{"compound": "NH2/NH-terminated β-Si3N4(0001) (6.0 NH2 nm⁻², 6.0 NH nm⁻²)", "system": "band of the rock of CH3 bonded to C (mixed with the rock of CH3 bonded to N; C-C stretch of CH3 bonded to C; the highest in wavenumber of 3 such; 2 modes per cell) at the reacting site after the step N-H* + Hf(NEtMe)4 → N-Hf(NEtMe)3* + HNEtMe, computational cell 1.5 nm² in area", "method": "rev-vdW-DF2", "remark": "not checked against measurements; the product may have lower forms", "infrared intensity I_⊥ (per cell, field perpendicular to the surface plane) [km/mol]": 0.6}
{"compound": "SiO2 (amorphous, surface OH: 4.1 nm⁻²)", "system": "band of the Si-O stretch of OH bonded to Si (mixed with the bend of OH bonded to Si; motion of the slab's own bonds; the highest in wavenumber of 3 such; one mode per cell) at the reacting site after the step O-SiHCl2* + H2O → O-SiHCl(OH)* + HCl (earlier: SiHCl3 binds at O-H and loses Cl as HCl), computational cell 1.5 nm² in area", "method": "rev-vdW-DF2", "remark": "not checked against measurements; one small patch, and a learned potential made the glass; the product may have lower forms", "infrared intensity I_⊥ (per cell, field perpendicular to the surface plane) [km/mol]": 20}